Q: What does r²SCAN+rVV10 give for the band of the O-C stretch of CH bonded to two C and O (mixed with the rock of CH3 bonded to C; the higher in wavenumber of 2 such; one mode per cell) at the reacting site after the step O-SiMe3* + [AlMe2(OiPr)]2 → O-Al2Me3(OiPr)2* + SiMe4 (earlier: SiMe3(NMe2) binds at O-H and loses NMe2 as HNMe2) on hydroxylated (101) face of α-cristobalite SiO2 with 4.9 OH nm⁻² present as single silanols (cell covering 1.6 square nanometres) (remark: such values missed their lab check in r2SCAN+rVV10; the product may have lower forms)?
A: The wave number (harmonic) is 1015 cm-1.